Q: What does r²SCAN with HSE06's shift give for amorphous Sb25Ga15Se60 (remark: a learned potential made the glass; this method failed a lab check: Tauc gap, between like materials)?
A: The theoretical Tauc band gap is 1.42 eV.

Task: estimate the r²SCAN with HSE06's shift result for non-crystalline Ge39Si30Se31 (at.%) (remark: a learned potential made the glass).
Answer: refractive index at 1550 nm 3.894

Q: What does r²SCAN with HSE06's shift give for non-crystalline ZnO–SnO2–In2O3–HfO2 (55.6 mol% ZnO, 23.3 mol% SnO2, 11.1 mol% In2O3, 10 mol% HfO2) (remark: a learned potential made the glass)?
A: The refractive index at 633 nm is 2.067.

Task: estimate the r²SCAN+rVV10 result for non-crystalline ZrO2–La2O3–HfO2–Al2O3 (43.3 mol% ZrO2, 20.4 mol% La2O3, 29.3 mol% HfO2, 7 mol% Al2O3) (remark: a learned potential made the glass).
Answer: density 6.390 g/cm3, Young's modulus of elasticity 113 GPa, mean coordination of the cations 6.33, average distance between bonded atoms 2.231 Å and ΔE_form -3.68 eV atom⁻¹

Q: What does r2SCAN meta-GGA give for non-crystalline SnO2–In2O3–Ga2O3–SiO2 (39.7 mol% SnO2, 19.2 mol% In2O3, 17.8 mol% Ga2O3, 23.3 mol% SiO2) (remark: a learned potential made the glass)?
A: The dielectric constant κ (static) is 12.5.

Q: What does a learned potential give for amorphous La39Si39Ta22 oxynitride with 23% N?
A: The density is 5.575 g/cm3, the total atomic number density is 69.31 atoms/nm³ and the average cation CN is 5.647.

Task: estimate the r2SCAN meta-GGA result for amorphous Al77B23 oxynitride with 20% N (remark: a learned potential made the glass).
Answer: dielectric constant κ (static) 7.90

Q: What does r2SCAN meta-GGA give for a-Zr60Co15Si25 (at.%) (remark: a learned potential made the glass)?
A: The density is 6.276 g/cm3, the average coordination number is 11.9, the average distance between bonded atoms is 2.980 Å and the ΔE_form is -0.438 eV atom⁻¹.